DFT results

| Compound | Symmetry | Case | Theory | Remark | Result |
|---|---|---|---|---|---|
| AlGaAu2Y | P4/nmm, #129 | - | HSE06 | - | N(E) within ~0.4 eV of EF 0.367 states/eV per atom |
| Au3Yb7 | P6_3mc, #186 | V_Yb[0] (site 3 of 3), supercell of 40 atoms | PBEsol | doubtful: the average over energy may be far from the value at the Fermi level itself, and can even change the other way | N(E) within ~0.4 eV of EF 6.685 states/eV per atom |
| Al12AuPtSr2 | I4/mmm, #139 | - | r2SCAN-L | - | N(E) within ~0.4 eV of EF 0.246 states/eV per atom; enthalpy of mixing ΔH_mix from the P4/mmm end members SrPtAl6 and SrAuAl6 -7.142 meV atom⁻¹ |
| Sc8P3S4 | C2/m, #12 | Se_P (site 2 of 2), substitution level 1/6 | r2SCAN | - | N(E) within ~0.4 eV of EF 0.422 states/eV per atom |
| copper germanium sulfide | Imm2, #44 | Pb_Ge, substitution level 1/5 | r2SCAN+SOC | - | N(E) within ~0.4 eV of EF 0.275 states/eV per atom |
| Ni12Ca2P7 | P-6, #174 | Sr_Ca (15-fold site), substitution level 1/4 | MS-B86bl | - | N(E) within ~0.4 eV of EF 0.546 states/eV per atom |
| pentatitanium trisilicide | I4/mcm, #140 | - | r2SCAN+rVV10 | - | N(E) within ~0.4 eV of EF 0.981 states/eV per atom |
| MnCsAs | P4/nmm, #129 | Al_Mn, substitution level 1/8 | SOGGA11 | doubtful: the cell's symmetry or starting geometry may have kept it from a lower structure | N(E) within ~0.4 eV of EF 0.319 states/eV per atom; spin polarisation of the electronic states near the Fermi level 0.52 %; net spin magnetic moment per cell 4.867 μB |
| Cu3Au5 | Cmmm, #65 | - | PBEsol | - | N(E) within ~0.4 eV of EF 0.285 states/eV per atom |
| güggenite (Cu2MgO3) | - | - | r2SCAN+rVV10 | - | N(E) within ~0.4 eV of EF 0.338 states/eV per atom |
| Mg2VNi9 | P4/mmm | - | r2SCAN+rVV10 | doubtful: the average over energy may be far from the value at the Fermi level itself, and can even change the other way | N(E) within ~0.4 eV of EF 0.667 states/eV per atom; spin polarisation of the electronic states near the Fermi level -49.53 % |
| AlWNb6 | Pm-3, #200 | Al_W[0], supercell of 32 atoms | HSEsol | - | N(E) within ~0.4 eV of EF 0.716 states/eV per atom |